r2SCAN gives Mn$_8$Ru$_3$Pd in P4/mmm (remark: doubtful: it relaxed to a cell whose proportions differ from the given one's by over 8%) a density of electronic states g(E) within roughly 0.4 eV on either side of the Fermi level of 1.085 states/eV per atom, a spin polarization ratio near the Fermi energy of -6.20 %, an elastic stiffness c11 of -75.70 GPa, an elastic stiffness c12 of -181.0 GPa, an elastic stiffness c13 of -34.00 GPa and an elastic stiffness c33 of 56.52 GPa.
LDA gives SrSnCuSe$_3$ in P2$_1$/m (remark: doubtful: the average over energy may be far from the value at the Fermi level itself, and can even change the other way) a density of electronic states g(E) within roughly 0.4 eV on either side of the Fermi level of 0.457 states/eV per atom.
vdW-DF2 gives Rh2O3(II)-type iron sesquioxide (-2.25% biaxial strain in the (100) plane) a density of electronic states g(E) within roughly 0.4 eV on either side of the Fermi level of 1.240 states/eV per atom, a spin polarization ratio near the Fermi energy of -26.17 % and a largest local magnetic moment (spin contribution) of 3.362 Bohr magnetons. Experiment gives unstrained Fe2O3 (hematite, R-3c) an ordered moment of 4.9 μB (for Fe, bulk).
HSE06 gives Sr$_2$Ca$_2$Si$_3$GeN$_4$ in Pm a density of electronic states g(E) within roughly 0.4 eV on either side of the Fermi level of 0.162 states/eV per atom.
r2SCAN gives PtAlO4 in Pmmm a density of electronic states g(E) within roughly 0.4 eV on either side of the Fermi level of 0.495 states/eV per atom and an E − E(I41md ordering) of 129.6 meV per atom.
r2SCAN-L gives Co$_8$Fe$_4$GaSi$_3$ in Pm-3m a density of electronic states g(E) within roughly 0.4 eV on either side of the Fermi level of 0.661 states/eV per atom, a spin polarization ratio near the Fermi energy of -46.37 % and a largest local magnetic moment (spin contribution) of 2.929 Bohr magnetons.
SOGGA predicts that Nb5Si3 in I4/mcm (-3.6% biaxial strain in the (110) plane, other dimensions held) has a density of electronic states g(E) within roughly 0.4 eV on either side of the Fermi level of 0.411 states/eV per atom.
r2SCAN predicts that Nb$_4$WCr$_3$N$_4$ in Amm2 (+0.5% uniaxial strain along [100]) has a density of electronic states g(E) within roughly 0.4 eV on either side of the Fermi level of 0.351 states/eV per atom, a strain energy of 0.427 meV per atom and a uniaxial tensile stress (negative in compression) of 2.324 GPa.
HSE06 predicts that Mg$_4$La$_4$BiSb$_3$O$_2$ in Amm2 has a density of electronic states g(E) within roughly 0.4 eV on either side of the Fermi level of 0.370 states/eV per atom.
r2SCAN+rVV10 predicts that Al$_3$B$_5$N$_5$As$_3$ in P3m1 (on the lattice of Al3B5N5P3) has a density of electronic states g(E) within roughly 0.4 eV on either side of the Fermi level of 0.296 states/eV per atom.
r2SCAN+rVV10 gives Ti$_3$C in Pnma a density of electronic states g(E) within roughly 0.4 eV on either side of the Fermi level of 0.654 states/eV per atom.
vdW-DF-cx gives RuIn$_2$ in P4/mmm a density of electronic states g(E) within roughly 0.4 eV on either side of the Fermi level of 0.481 states/eV per atom.
HSE06 gives Ga2Sb4N3P3 in P3m1 a density of electronic states g(E) within roughly 0.4 eV on either side of the Fermi level of 0.307 states/eV per atom.
PBEsol predicts that Sc$_3$TiO$_2$ in P6$_3$/mmc (at 6 GPa) has a density of electronic states g(E) within roughly 0.4 eV on either side of the Fermi level of 0.667 states/eV per atom.
SG4 gives Nb8Sn3AuC4 in Imm2 (at 1.5 GPa) a density of electronic states g(E) within roughly 0.4 eV on either side of the Fermi level of 0.503 states/eV per atom.
HISS gives Cu$_4$AlInS$_6$ in Cm (+2% uniaxial strain along [001]) a density of electronic states g(E) within roughly 0.4 eV on either side of the Fermi level of 0.373 states/eV per atom, a strain energy of 1.769 meV per atom and a uniaxial tensile stress (negative in compression) of 1.581 GPa.